GeSSe in P3m1, free-standing 2D crystal, 3 layers thick by DFT (LDA) (remark: doubtful) → E_vac − EF 5.75 eV
GeIn₂Te₄, free-standing 2D crystal by DFT-PBEsol → E_vac − EF 5.16 eV
1H-CaAlSi in P-6m2, (11-20) surface, 4.2 Å film by DFT-PBEsol → E_vac − EF 3.82 eV
B2 FeRh, (110) face, film 10.6 angstroms in thickness by DFT-PBE → E_vac − EF 4.77 eV
Au2Cu in P-3m1, (0001) surface, 13.3 Å film by WC → E_vac − EF 4.98 eV
FeRh₂Ni in P6̄m2, (112̄0) face, film 6.5 angstroms in thickness by DFT-PBEsol (remark: doubtful) → E_vac − EF 4.64 eV
MoSi2-type FeAl₂, (110) face, film 10.5 angstroms in thickness by DFT (LDA) (remark: doubtful) → E_vac − EF 4.62 eV
FeCoSi₄ in R3̄m, (112̄0) face, film 5.7 angstroms in thickness by DFT-PBEsol (remark: doubtful) → E_vac − EF 4.89 eV
CsY, slab model of the (101̄0) surface, about 8 Å thick, with sodium in place of the outermost cesium by DFT-PBEsol → E_vac − EF 2.15 eV
CoAl in R3̄m, (112̄0) face, film 4.1 angstroms in thickness by DFT-PBE → E_vac − EF 4.10 eV
C49 TiSi₂, (001) face, film 8.9 angstroms in thickness by DFT-PBEsol → E_vac − EF 4.56 eV [experimental value: TiSi2 (Fddd): work function 3.95 eV]
3R-NbS₂, free-standing 2D crystal, 2 layers thick by optB88-vdW (remark: doubtful: the result may have an error that comes from the set-up or the analysis) → E_vac − EF 6.33 eV